SrCaZnGa in F-43m, on the lattice of SrCaMgGa / OFR2 / average DOS within approximately ±0.2 eV of the Fermi level: 0.644 states/eV per atom
BaAu2Si2 in I4/mmm / HISS+SOC (remark: without LO-TO splitting) / highest-frequency Γ mode without LO–TO splitting: 321 cm-1
B2AsN in P-4m2, +1% biaxial strain in the (001) plane / HISS / volume per atom: 9.4 Å³/atom
Sr2ZnO3 in Pnma / HSE06 / unit-cell parameter a: 7.242 Å / unit cell dimension b: 3.479 Å / c-axis length: 13.94 Å / calculated density: 5.459 g/cm3 / mean distance to the closest neighbouring atom: 2.165 Å
AlGeP in P3m1 / PBEsol (remark: without LO-TO splitting) / highest-frequency Γ mode without LO–TO splitting: 433 cm-1
NbIrPb in F-43m / PBEsol / modulus of rigidity (Hill average): 58.86 GPa / polycrystalline Young's modulus (Hill): 158.9 GPa / c11: 255.0 GPa / c12: 136.1 GPa / c44: 58.45 GPa
SiSn in P3m1 / HSE06 / calculated direct band gap: 0.917 eV
RbIF2 in P63/mmc, on the lattice of CsIF2 / DD-r2SCANH+SOC / calculated band-gap energy: 6.13 eV
Sr2N2H in C2/c / PBEsol / lowest zone-center optical phonon frequency (negative if imaginary): 99.28 cm-1
Ga4Te5S in Cm / r2SCAN / formation energy per atom: -0.47 eV per atom
Cu2Sb-type MnAlGe, -2% biaxial strain in the (110) plane / r2SCAN+rVV10 / magnetic moment per atom: 0.76 Bohr magnetons per atom [expt.: unstrained MnAlGe (Cu2Sb type, P4/nmm): saturation moment per atom 0.567 μB (spontaneous moment)]
Be2Zn3CdS4Te2 in P1 / LDA (remark: doubtful) / hole effective mass mh* harmonically averaged over directions: 0.493 m_0